Simulation summary

crystal  system  theory  remark  result
Si(100)(2×1) saturated with one NH₂/H pair per dimer (all NH₂ on one side of the row)  reaction N-H* + Hf(NMe2)4 → N-Hf(NMe2)3* + HNMe2 (Hf(NMe2)4 = tetrakis(dimethylamido)hafnium) at a full inhibitor layer of butanethiol (bound by BuSH + NH2* → C4H9S* + NH3; 3.4 per nm²), less one molecule per cell,, 1.18 nm² supercell, gas pressure 10 Pa  transition-state theory on optB88-vdW//r²SCAN+rVV10  not checked against measurements; an unconfirmed saddle; the separated products may be too high; with estimated vibrations  log10(r_net / s⁻¹) per site at 150 °C, competing reactions neglected -4.2; log10(r_net / s⁻¹) per site at 250 °C, competing reactions neglected -4.7; log10(r_net / s⁻¹) per site at 350 °C, competing reactions neglected -5.0
amorphous Al2O3 with 7.2 OH per nm²  reaction MoCl5 → MoCl4* + Cl* at a full inhibitor layer of FC6H4NH2 (bound by FC6H4NH2 + OH* → C6H5NF* + H2O; 3.6 per nm²), 1.11 nm² cell, gas at 10 Pa  transition-state theory on r²SCAN+rVV10  not checked against measurements; an unconfirmed saddle; one patch of a glass that a learned potential made; the adsorbed precursor is ionized, so this holds only at about one per cell; the product can fall back, so it assumes a further step that takes 1 s; the slab has a lower form; with estimated vibrations  log10(r_net / s⁻¹) per site at 250 °C, competing reactions neglected -13.2; log10(r_net / s⁻¹) per site at 400 °C, competing reactions neglected -13.3; log10(r_net / s⁻¹) per site at 550 °C, competing reactions neglected -13.4
a-HfO₂ slab with 6.7 surface OH per nm²  reaction O-H* + HfCp(NMe2)3 → O-Hf(C5H5)(NMe2)2* + HNMe2 (HfCp(NMe2)3 = (cyclopentadienyl)tris(dimethylamido)hafnium) at a full inhibitor layer of octylphosphonic acid (bound by OctPO3H2 + OH* → PC8H17O3* + H* + H2O; 5.0 per nm²), 1.19 nm² supercell, gas pressure 10 Pa  transition-state theory on ωB97M-V//r²SCAN+rVV10  not checked against measurements; a structure isn't fully relaxed; from a constrained structure, not a true saddle; one patch of a glass that a learned potential made; the final products' energy is unknown; the reference layer relaxed to a lower form; with estimated vibrations  log10(r_net / s⁻¹) per site at 150 °C, competing reactions neglected -205.7; log10(r_net / s⁻¹) per site at 250 °C, competing reactions neglected -167.7; log10(r_net / s⁻¹) per site at 350 °C, competing reactions neglected -141.9
Cu (111), bare  reaction RuO4 → RuO3* + O* at a full inhibitor layer of octylphosphonic acid (bound by OctPO3H2 → PC8H18O3* + ½ H2; 5.4 per nm²), 1.48 nm² supercell, gas pressure 10 Pa  transition-state theory on optB88-vdW//r²SCAN+rVV10  not checked against measurements; a higher saddle may lie on the way; the inhibitors move aside, over an unknown barrier; the product can fall back, so it assumes a further step that takes 1 s; with estimated vibrations  log10(r_net / s⁻¹) per site at 150 °C, competing reactions neglected -24.5; log10(r_net / s⁻¹) per site at 250 °C, competing reactions neglected -22.2; log10(r_net / s⁻¹) per site at 350 °C, competing reactions neglected -20.5
bare W(110)  reaction [C6H5N]H* + MoO2(acac)2 → [C6H5N]MoO2(acac)* + Hacac (MoO2(acac)2 = bis(acetylacetonato)dioxomolybdenum) at a full inhibitor layer of aniline (bound by aniline → C6H6N* + ½ H2; 2.7 per nm²), 1.48 nm² cell, gas at 10 Pa  transition-state theory on r²SCAN+rVV10  not checked against measurements; from a constrained structure, not a true saddle; with estimated vibrations  log10(r_net / s⁻¹) per site at 150 °C, competing reactions neglected -7.2; log10(r_net / s⁻¹) per site at 250 °C, competing reactions neglected -3.4; log10(r_net / s⁻¹) per site at 350 °C, competing reactions neglected -0.7
a-SiO₂ slab with 4.1 surface OH per nm²  reaction O-H* + Ru(EtCp)2 → O-Ru(EtCp)* + EtCpH (Ru(EtCp)2 = bis(ethylcyclopentadienyl)ruthenium) at a full inhibitor layer of tris(dimethylamino)(methyl)silane (bound by SiMe(NMe2)3 + H* → SiC5H15N2* + C2H7N; 1.4 per nm²), less one molecule per cell,, 1.45 nm² supercell, gas pressure 10 Pa  transition-state theory on optB88-vdW//r²SCAN+rVV10  not checked against measurements; one patch of a glass that a learned potential made; the slab has a lower form; with estimated vibrations  log10(r_net / s⁻¹) per site at 350 °C, competing reactions neglected -6.4
clean TiN(100) surface  reaction MoCl5 → MoCl4* + Cl* at a full inhibitor layer of isopropanol (bound by iPrOH → C3H7O* + ½ H2; 5.0 per nm²), 1.78 nm² supercell, gas pressure 10 Pa  transition-state theory on r²SCAN+rVV10  not checked against measurements; a product has no bond to the surface, and might desorb; each molecule is taken to wait as the bound ion; from a constrained structure, not a true saddle; the adsorbed precursor is ionized, so this holds only at about one per cell; the product can fall back, so it assumes a further step that takes 1 s; with estimated vibrations  log10(r_net / s⁻¹) per site at 250 °C, competing reactions neglected -0.1; log10(r_net / s⁻¹) per site at 400 °C, competing reactions neglected -0.5; log10(r_net / s⁻¹) per site at 550 °C, competing reactions neglected -1.4
Ru (0001), bare  reaction Ru(tmm)(CO)3 → C7H5O3Ru* + H* (by C-H scission; Ru(tmm)(CO)3 = tricarbonyl(trimethylenemethane)ruthenium) at a full inhibitor layer of diethyl disulfide (bound by Et2S2 → 2 C2H5S*; 2.5 per nm²), 1.57 nm² supercell, gas pressure 10 Pa  transition-state theory on optB88-vdW//r²SCAN+rVV10  not checked against measurements; an unconfirmed saddle; assumes that the H is carried off; the inhibitors move aside, over an unknown barrier; with estimated vibrations  log10(r_net / s⁻¹) per site at 150 °C, competing reactions neglected -7.0; log10(r_net / s⁻¹) per site at 250 °C, competing reactions neglected -5.9; log10(r_net / s⁻¹) per site at 350 °C, competing reactions neglected -5.1
native oxide of tungsten, modeled as amorphous WO₃ with 4.1 OH per nm²  reaction [C4H9O3P]H* + MoO2Cl2 → [C4H9O3P]MoO2Cl* + HCl at a full inhibitor layer of butylphosphonic acid (bound by BuPO3H2 + OH* → PC4H10O3* + H2O; 1.4 per nm²), 1.46 nm² supercell, gas pressure 10 Pa  transition-state theory on rev-vdW-DF2//r²SCAN+rVV10  not checked against measurements; one patch of a glass that a learned potential made; with estimated vibrations  log10(r_net / s⁻¹) per site at 250 °C, competing reactions neglected -0.6; log10(r_net / s⁻¹) per site at 400 °C, competing reactions neglected -0.7; log10(r_net / s⁻¹) per site at 550 °C, competing reactions neglected -0.7
disordered RuO2 layer on Ru(0001), with 3.8 OH per nm² (a model of ruthenium's native oxide)  reaction O-H* + Hf(NMe2)4 → O-Hf(NMe2)3* + HNMe2 (Hf(NMe2)4 = tetrakis(dimethylamido)hafnium) at a full inhibitor layer of pyridine (bound by pyridine → pyridine*; 1.9 per nm²), 1.57 nm² cell, gas at 10 Pa  transition-state theory on r²SCAN+rVV10  not checked against measurements; one patch of a glass that a learned potential made; the reference layer relaxed to a lower form; with estimated vibrations  log10(r_net / s⁻¹) per site at 150 °C, competing reactions neglected 4.1; log10(r_net / s⁻¹) per site at 250 °C, competing reactions neglected 4.1; log10(r_net / s⁻¹) per site at 350 °C, competing reactions neglected 4.0
Ge(100)-(2×1), with one H on each dimer atom  reaction Ge-H* + HfCl4 → Ge-Cl* + HfHCl3, 1.28 nm² cell, gas at 10 Pa  transition-state theory on optB88-vdW//r²SCAN+rVV10  r2SCAN+rVV10 missed its lab check on sticking probabilities  log10(r_net / s⁻¹) per site at 150 °C, competing reactions neglected -8.9; log10(r_net / s⁻¹) per site at 250 °C, competing reactions neglected -6.3; log10(r_net / s⁻¹) per site at 350 °C, competing reactions neglected -4.8; log10(r_net / s⁻¹) per site at 450 °C, competing reactions neglected -4.0
Pt (111), bare  reaction Hf(NMe2)4 → Hf(NMe2)3* + NMe2* (Hf(NMe2)4 = tetrakis(dimethylamido)hafnium) at a full inhibitor layer of pyridine (bound by pyridine → C5H4N* + ½ H2; 4.2 per nm²), 1.67 nm² supercell, gas pressure 10 Pa  transition-state theory on r²SCAN+rVV10  not checked against measurements; from a constrained structure, not a true saddle; the final products' energy is unknown; with estimated vibrations  log10(r_net / s⁻¹) per site at 150 °C, competing reactions neglected -38.2; log10(r_net / s⁻¹) per site at 250 °C, competing reactions neglected -32.4; log10(r_net / s⁻¹) per site at 350 °C, competing reactions neglected -28.3
Mo (110), bare  reaction Mo(CO)6 → Mo(CO)5* + CO* at a full inhibitor layer of ethanethiol (bound by EtSH → C2H5S* + ½ H2; 5.9 per nm²), less one molecule per cell,, 1.54 nm² supercell, gas pressure 10 Pa  transition-state theory on r²SCAN+rVV10  not checked against measurements; from a constrained structure, not a true saddle; the inhibitors move aside, over an unknown barrier; the top may be a constrained point on the way into the layer; with estimated vibrations  log10(r_net / s⁻¹) per site at 150 °C, competing reactions neglected -15.3; log10(r_net / s⁻¹) per site at 250 °C, competing reactions neglected -13.0; log10(r_net / s⁻¹) per site at 350 °C, competing reactions neglected -11.4
wurtzite-type CoO(0001) surface with a bridging OH coverage of 5.7 nm⁻² (model of the native oxide of Co)  reaction MoCl5 → MoCl4* + Cl* at a full inhibitor layer of 3-hexyne (bound by hexyne + H* → C6H11*; 2.8 per nm²), 1.40 nm² supercell, gas pressure 10 Pa  transition-state theory on optB88-vdW//r²SCAN+rVV10  not checked against measurements; from a constrained structure, not a true saddle; its electronic state is in doubt; the adsorbed precursor is ionized, so this holds only at about one per cell; the product can fall back, so it assumes a further step that takes 1 s; this method nearly closes the oxide's gap; with estimated vibrations  log10(r_net / s⁻¹) per site at 250 °C, competing reactions neglected -6.9; log10(r_net / s⁻¹) per site at 400 °C, competing reactions neglected -8.3; log10(r_net / s⁻¹) per site at 550 °C, competing reactions neglected -9.2
hydroxylated m-ZrO₂(-111), bridging OH coverage 4.5 nm⁻²  reaction Ru(acac)3 → RuC15H21O6* (in which its C bonds to the surface's O; Ru(acac)3 = tris(acetylacetonato)ruthenium), 1.33 nm² supercell, gas pressure 10 Pa  transition-state theory on optB88-vdW//r²SCAN+rVV10  r2SCAN+rVV10 missed its lab check on sticking probabilities; a lower, reacted state exists; crowded by its periodic images; the product can fall back, so it assumes a further step that takes 1 s  log10(r_net / s⁻¹) per site at 150 °C, competing reactions neglected -1.6; log10(r_net / s⁻¹) per site at 250 °C, competing reactions neglected -4.6; log10(r_net / s⁻¹) per site at 350 °C, competing reactions neglected -6.8; log10(r_net / s⁻¹) per site at 450 °C, competing reactions neglected -8.4
Co (0001), bare  reaction Hf(NMe2)4 → C8H23HfN4* + H* (by C-H scission; Hf(NMe2)4 = tetrakis(dimethylamido)hafnium) at a full inhibitor layer of butanal (bound by butanal → C4H7O* + ½ H2; 6.1 per nm²), 1.47 nm² supercell, gas pressure 10 Pa  transition-state theory on optB88-vdW//r²SCAN+rVV10  not checked against measurements; a structure isn't fully relaxed; from a constrained structure, not a true saddle; the final products' energy is unknown; the inhibitors move aside, over an unknown barrier; with estimated vibrations  log10(r_net / s⁻¹) per site at 150 °C, competing reactions neglected -59.8; log10(r_net / s⁻¹) per site at 250 °C, competing reactions neglected -49.4; log10(r_net / s⁻¹) per site at 350 °C, competing reactions neglected -42.3
amorphous MoO3 with 4.1 OH per nm² (a model of molybdenum's native oxide), carrying the product of MoOCl4 → MoOCl3* + Cl*  reaction MoOCl3* + H2 → MoHOCl2* + HCl, 1.46 nm² supercell, gas pressure 10 Pa  transition-state theory on r²SCAN+rVV10  not checked against measurements; a higher saddle may lie on the way; a lower path may exist; one patch of a glass that a learned potential made; the precursor's own reaction is doubtful  log10(r_net / s⁻¹) per site at 150 °C, competing reactions neglected -13.7; log10(r_net / s⁻¹) per site at 250 °C, competing reactions neglected -10.6; log10(r_net / s⁻¹) per site at 350 °C, competing reactions neglected -8.5; log10(r_net / s⁻¹) per site at 450 °C, competing reactions neglected -7.0
(0001) facet of wurtzite-type ZnO bearing 5.6 bridging hydroxyl (OH) groups per square nanometer  reaction MoO2Cl2 → MoO2Cl* + Cl* at a full inhibitor layer of aniline (bound by aniline + OH* → C6H6N* + H2O; 4.9 per nm²), less one molecule per cell,, 1.44 nm² supercell, gas pressure 10 Pa  transition-state theory on r²SCAN+rVV10  not checked against measurements; from a constrained structure, not a true saddle; in the adsorbed product the ligand only bridges to the surface; other bonds change too; the polar slab has an unscreened field; the product can fall back, so it assumes a further step that takes 1 s; the top may be a constrained point on the way into the layer; the top of the way in, as none of the reaction's own was located; with estimated vibrations  log10(r_net / s⁻¹) per site at 250 °C, competing reactions neglected -1.3; log10(r_net / s⁻¹) per site at 400 °C, competing reactions neglected -2.3; log10(r_net / s⁻¹) per site at 550 °C, competing reactions neglected -4.3
a-Ta₂O₅ slab with 4.7 surface OH per nm²  reaction O-H* + MoCp2H2 → O-MoH2(C5H5)* + CpH (MoCp2H2 = bis(cyclopentadienyl)dihydridomolybdenum), 1.27 nm² supercell, gas pressure 10 Pa  transition-state theory on optB88-vdW//r²SCAN+rVV10  r2SCAN+rVV10 missed its lab check on sticking probabilities; one patch of a glass that a learned potential made; the slab has a lower form; with estimated vibrations  log10(r_net / s⁻¹) per site at 150 °C, competing reactions neglected -10.3; log10(r_net / s⁻¹) per site at 250 °C, competing reactions neglected -6.6; log10(r_net / s⁻¹) per site at 350 °C, competing reactions neglected -5.6; log10(r_net / s⁻¹) per site at 450 °C, competing reactions neglected -4.9
β-Si₃N₄(0001) terminated with 6.0 Cl/nm² and 6.0 NH/nm²  reaction Cl* + Hf(NEtMe)4 → NEtMe* + HfCl(NEtMe)3 (Hf(NEtMe)4 = tetrakis(ethylmethylamido)hafnium), 1.50 nm² supercell, gas pressure 10 Pa  transition-state theory on rev-vdW-DF2//r²SCAN+rVV10  this method missed its lab check on sticking probabilities  log10(r_net / s⁻¹) per site at 150 °C, competing reactions neglected -30.0; log10(r_net / s⁻¹) per site at 250 °C, competing reactions neglected -25.5; log10(r_net / s⁻¹) per site at 350 °C, competing reactions neglected -22.4; log10(r_net / s⁻¹) per site at 450 °C, competing reactions neglected -20.2
bare tetragonal W₂N(001) in the β-Mo₂N structure  reaction Ru(tmm)(CO)3 → Ru(tmm)(CO)2* + CO* (Ru(tmm)(CO)3 = tricarbonyl(trimethylenemethane)ruthenium), 1.46 nm² supercell, gas pressure 10 Pa  transition-state theory on r²SCAN+rVV10  this method missed its lab check on sticking probabilities; an unconfirmed saddle; the adsorbed molecule has a nearly broken bond; the product can fall back, so it assumes a further step that takes 1 s; the saddle may be that of another motion; the slab has a lower form; with estimated vibrations  log10(r_net / s⁻¹) per site at 150 °C, competing reactions neglected 3.6; log10(r_net / s⁻¹) per site at 250 °C, competing reactions neglected 3.0; log10(r_net / s⁻¹) per site at 350 °C, competing reactions neglected 2.5; log10(r_net / s⁻¹) per site at 450 °C, competing reactions neglected 2.2
bare C54-TiSi2(001)  reaction Hf(NMe2)4 → C8H23HfN4* + H* (by C-H scission; Hf(NMe2)4 = tetrakis(dimethylamido)hafnium) at a full inhibitor layer of 3-hexyne (bound by hexyne → C6H9* + H*; 2.6 per nm²), 1.57 nm² cell, gas at 10 Pa  transition-state theory on optB88-vdW//r²SCAN+rVV10  not checked against measurements; a product has no bond to the surface, and might desorb; assumes that the H is carried off; the slab has a lower form; with estimated vibrations  log10(r_net / s⁻¹) per site at 150 °C, competing reactions neglected -15.7; log10(r_net / s⁻¹) per site at 250 °C, competing reactions neglected -14.1; log10(r_net / s⁻¹) per site at 350 °C, competing reactions neglected -13.0